With r2SCAN+rVV10, we obtain for the reaction O-SiH2(NEt2)* + H2 → O-SiH3* + HNEt2 (co-reactant's ligand exchange; following O-H* + SiH2(NEt2)2 → O-SiH2(NEt2)* + HNEt2; the grafted Si is bonded to one O of the surface) on α-cristobalite SiO2(101) surface with 4.9 single silanol groups/nm² (1.63 nm² cell) (remark: charges from the smooth valence density) a q_Bader(reacting Si) at the TS of 2.85 e and a q_Bader(reacting N) at the TS of -1.44 e.